Computed values

the reaction Hacac* → acac* + H* on Ru(10-15), Hacac: acetylacetone (enol), acac: acetylacetonate by RPBE//rev-vdW-DF2 (remark: not checked against measurements) → surface reaction energy ΔE, each adsorbate in its own cell -0.66 eV
the reaction N2H4* + Br* → NH2NH* + HBr* on Mo(110) by RPBE//rev-vdW-DF2 (remark: not checked against measurements) → surface reaction energy ΔE, each adsorbate in its own cell 1.36 eV
amorphous SiO2 with a free OH density of 1.4 nm⁻², etch step (*O)3Si(OH) + HCl(g) → (*O)3SiCl + H2O(g) (HCl replacing OH), at the Si that starts bonded to O at 1.62, O at 1.64, O at 1.64 and O at 1.66 Å, whose 1.62 Å bond breaks, 1.45 nm² cell by HSE06-D3(BJ)//r2SCAN+rVV10 with a ωB97M-V cluster correction (remark: not checked against measurements; one patch of a glass that a learned potential made; one site of one small amorphous model; other bonds change too; the surface is metastable, as it has a lower form) → reaction energy from separated reactants to separated products 0.12 eV, energy change on forming the adsorbed products from the separated reactants -0.22 eV, desorption energy E_des of the volatile product 0.33 eV